Calculated properties

## monoclinic Mg3Pd2Ga7 [C2/c, no. 15]
r2SCAN meta-GGA results
per-atom electron population of the occupied Pd(4d) states: 9.3
occupied Pd 4d band center relative to the Fermi level: -4.20 eV
per-atom electron population of the occupied Ga(4s) states: 1.2
occupied Ga 4s band center relative to the Fermi level: -6.53 eV
per-atom electron population of the occupied Ga(4p) states: 2.4
occupied Ga 4p band center relative to the Fermi level: -3.65 eV

## tetragonal RbNaO [P4/nmm, no. 129]
r2SCAN meta-GGA results
average Bader volume per Rb atom: 24.6 Å3
average Bader volume per Na atom: 8.2 Å3
average Bader volume per O atom: 20.5 Å3

## tetragonal RbKGa2F8 [I-4, no. 82]
r2SCAN meta-GGA results
density of states effective mass for electrons: 0.63 mₑ
effective density of states in the conduction band at room temperature: 1.3e+19 cm^-3
E_CB2 − E_CB1: 2.63 eV
mh*: 46 mₑ
effective hole mass for density of states calculations: 31 mₑ
effective density of states for holes at room temperature: 4.4e+21 cm^-3

## hexagonal Zr3RhGa5 [P-62m, no. 189]
r2SCAN meta-GGA results
unscreened plasma energy of the conduction electrons: 3.17 eV
minimum unscreened plasma energy over polarizations: 2.90 eV
first (lowest) plasmon energy: 15.73 eV
αs (opaque sample): 48 %
fraction of daylight transmitted by a 10-nm-thick film: 17 %
hyperbolic window width: 0.00 eV

## rhombohedral PrWN3 [R3c, no. 161]
r2SCAN shifted to the HSE06 gap results
refractive index extrapolated to infinite wavelength: 3.26
high-frequency relative permittivity: 10.6
n(589 nm): 3.73
optical birefringence (λ → ∞): 0.383
birefringence at 589 nm: 0.551
direct absorption onset at α = 1 μm⁻¹: 2.39 eV

## cubic NaCu3TiTe4 [P-43m, no. 215]
HSE06 hybrid DFT results
calculated smallest direct gap: 2.15 eV
calculated Eg (with SOC): 1.84 eV
calculated smallest direct gap including spin–orbit coupling (SOC): 2.15 eV

## monoclinic Hf2TiTe4 [C2/m, no. 12]
r2SCAN+rVV10 results
minimum titanium–tellurium bond distance d_min: 2.79 Å
minimum hafnium–tellurium bond distance d_min: 2.84 Å

## tetragonal LaAgF4 [P4/mmm, no. 123]
r2SCAN meta-GGA results
G: 23.9 GPa
Young's modulus E: 64.7 GPa
transverse contraction ratio: 0.35
density ρ: 5.61 g/cm3
incompressibility K: 71.9 GPa
universal elastic anisotropy index: 1.0

## tetragonal ZnSn4 [I4/mmm, no. 139]
r2SCAN meta-GGA results
K0: 52 GPa

## EuAl3AmO7 [Cmm2]
r2SCAN meta-GGA results
average Bader charge of Eu: 1.84 e
average Bader charge of Al: 2.55 e
average Bader charge of Am: 1.98 e
average Bader charge of O: -1.64 e

## rhombohedral barium hexafluorotitanate [R-3, no. 148]
r2SCAN shifted to the HSE06 gap results
refractive index extrapolated to infinite wavelength: 1.53
high-frequency relative permittivity: 2.34
n(589 nm): 1.54
optical birefringence (λ → ∞): 0.006
birefringence at 589 nm: 0.006
Vd: 56

## orthorhombic La2YMg2 [Cmmm, no. 65]
r2SCAN meta-GGA results
plasma energy: 3.00 eV
rms electron group velocity at EF: 3.48 ×10⁵ m/s
ρλ: 21.4 ×10⁻¹⁶ Ω m²
ωp,min: 2.38 eV
largest intraband plasma frequency: 3.60 eV
ρ0λ along the best axis: 15.2 ×10⁻¹⁶ Ω m²

## triclinic C18H18Cl2O [P-1, no. 2]
r2SCAN+rVV10 results
minimum hydrogen–oxygen bond distance d_min: 0.97 Å
minimum carbon–hydrogen bond distance d_min: 1.08 Å
minimum C–C interatomic distance: 1.39 Å
minimum carbon–oxygen bond distance d_min: 1.43 Å
minimum carbon–chlorine bond distance d_min: 1.76 Å

## monoclinic CrTiSe3 [P2_1/m, no. 11]
r2SCAN meta-GGA results
chromium electric field gradient (Vzz): 0.52 ×10²¹ V/m²
ηQ(Cr): 0.91
magnitude of e²qQ/h at the Cr site: 1.90 MHz
highest Cr NQR frequency: 1.08 MHz
titanium electric field gradient (Vzz): -3.12 ×10²¹ V/m²
ηQ(Ti): 0.46

## trigonal Sr3Cu2Cd2P4 [P-3m1, no. 164]
r2SCAN+SOC results
spin splitting of the valence band: 0.00 meV
valence-band spin-splitting coefficient α: 0.00 eV Å
spin splitting of the conduction band: 0.00 meV
conduction band spin splitting parameter αc: 0.00 eV Å

## rhombohedral Ti4SnSe8 [R-3m, no. 166]
r2SCAN meta-GGA results
Ti 3d partial density of states at the Fermi level per eV per Ti atom: 1.34
Sn 5s partial density of states at the Fermi level per eV per Sn atom: 0.022
Sn 5p partial density of states at the Fermi level per eV per Sn atom: 0.11
Se 4p partial density of states at the Fermi level per eV per Se atom: 0.087